First-principles data

CuNiCaLa [Amm2, No. 38]; HSE06; computed band gap Eg 0.00 eV
Sc2S2O6ClF [Pm, No. 6]; HSE06; computed band gap Eg 5.26 eV
MgCd2Hg2Se5 [R3m]; PBEsol; computed band gap Eg 0.00 eV
tetragonal perovskite TiPbO3; LDA; computed band gap Eg 1.69 eV
PdRb2F2I2 [Pmm2, No. 25]; DD-RSH-CAM; computed band gap Eg 3.34 eV
OsTeSe [Pmn21], on the lattice of FeTeSe; HSE06; computed band gap Eg 1.28 eV
KAs4O6Br [P6/mmm, No. 191], on the lattice of KAs4O6Cl; GLLB-SC; computed band gap Eg 5.26 eV
rh-In2O3, +1.5% biaxial strain in the (11-20) plane, other dimensions held; DD-RSH-CAM+SOC; computed band gap Eg 3.51 eV; vs measured: unstrained In2O3 (corundum type, R-3c): band gap 3.0 eV (approximate)
MnCo2 [Fd-3m]; PBEsol; computed band gap Eg 0.00 eV
TaBiSe4 [I4_1/a, No. 88]; HSE06; computed band gap Eg 1.05 eV
In2ScAg3Te6 [C2, No. 5]; r²SCAN+D3(BJ); computed band gap Eg 0.87 eV
Pt5MgAs [P4/mmm, No. 123]; vdW-DF-C09; computed band gap Eg 0.00 eV
IrAgK2Cl6 [P-3m1, No. 164], +1% uniaxial strain along [1-100], other dimensions held; HSE06; computed band gap Eg 3.48 eV
InPt2Zn [Cmcm, No. 63]; HISS; computed band gap Eg 0.00 eV
L21 SnRu2Zr, +1% biaxial strain in the (001) plane; HISS (remark: doubtful); computed band gap Eg 0.69 eV
IrSnS [P21/c]; HSE06; computed band gap Eg 1.10 eV